Simulation summary

At the r2SCAN+rVV10 level, a surface O atom (bonded to H and 2 Hf, and to Hf of the adsorbate; 0.2 Å above the adsorbate-free surface's top heavy atom) beside the adsorbed product of the step O-Hf(NEtMe)3* + H2O → O-Hf(NEtMe)2(OH)* + HNEtMe (earlier: Hf(NEtMe)4 binds at O-H and loses NEtMe as HNEtMe) on HfO2(001) (monoclinic, hydroxylated, bridging OH at 7.6 nm⁻²) (coverage 0.95 per nm²) (remark: the product may have lower forms) shows a bond distance R(O–H) of 0.96 angstrom, a smallest bond length d(O–Hf) of 2.21 angstrom, a maximum bond distance r_max(O–Hf) of 2.39 angstrom and an O(surface)-Hf(adsorbate) bond distance of 2.19 angstrom.
At the scalar-relativistic r2SCAN level, a single gas-phase pair of neutral Mg and Xe atoms (lowest electronic state found, spin-unrestricted) shows an expectation value of the S² operator with the atoms 1.8 Å apart of 0.00, an expectation value of the S² operator with the atoms 2 Å apart of 0.00, an expectation value of the S² operator with the atoms 2.2 Å apart of 0.00, an expectation value of the S² operator with the atoms 2.4 Å apart of 0.00, an expectation value of the S² operator with the atoms 2.6 Å apart of 0.00 and an expectation value of the S² operator with the atoms 2.8 Å apart of 0.00.
At the DFT-r2SCAN level, an In atom (bonded to 5 O and 1 H; to 6 O without the defect; 1.86 Å from the defect) at interstitial H (charge -1; as H on metal; nearest metals Zn at 1.8 Å, In at 1.9 Å, In at 2.8 Å, Ga at 2.8 Å and In at 3.1 Å) in InGaZnO4 (amorphous, low density, 5.24 g/cm³) (remark: not checked against measurements; a learned potential made the glass; usually not the lowest form at this charge; without the cell's charged background, about 0.2 eV higher per unit of positive charge; with the core hole its sign may differ) shows a ΔEB(In 1s, initial state) with respect to the pristine-film In average of -0.25 eV and a change in the atom's initial-state In 1s binding energy on introducing the defect of -0.29 eV.
According to optB88-vdW//rev-vdW-DF2, SiI2N(C(CH3)(NCH3))(CH3) adsorbed on Co/Si-terminated CoSi2(110) (remark: the same calculation in rev-vdW-DF2 missed its lab check; some starts fell apart, so it may be short-lived) has a formation energy with gas-phase CH4, NH3, SiH4, HI and H2 molecules as reference of -0.07 eV.
According to DFT-r2SCAN, Cl segregant at the Ti-terminated Rh(111)/TiN(111) coincidence interface (one solute atom per 1.00 nm², matched at 16:13 surface cells, rotated by 13.9°, TiN strained by -0.4% and -0.4%) (remark: not checked against measurements; an idealized interface, with no sites tried inside the TiN; the conductor would break within itself first) has a free-surface segregation energy of a solute from a substitutional site in bulk Rh to the Rh fracture surface (negative if bound) of -4.99 eV.
According to rev-vdW-DF2, the dissociation of adsorbed NH2NH into adsorbed NH2N and H on Mo(111) (remark: this method missed its lab check) has an activation barrier relative to the adsorbed reactant of 1.05 eV.
According to DFT-r2SCAN, a Ga-on-Zr substitution in rock salt ZrN (remark: not checked against measurements) has a V_rel of -3.1 Å³, a slope of the defect formation energy versus biaxial strain in the (001) plane (tensile positive) of 80 meV/% and a strain derivative of the defect formation energy under uniaxial tension along [100] of 33 meV/%.
According to r2SCAN+rVV10, an S atom (bonded to H and C, and to Si of the surface) of intact adsorbed BuSH on SiO2 (amorphous, dried, strained and exposed Si, free OH: 1.4/nm²) (coverage 0.69 per nm²) (remark: one small patch, and a learned potential made the glass; the surface is metastable, as it has a lower form) has a bond distance R(S–H) of 1.34 angstrom, a bond distance R(S–C) of 1.83 angstrom, a S–Si bond length to the surface of 2.34 angstrom and a vertical offset Δz from the highest non-H atom of the pre-adsorption surface of 0.7 angstrom.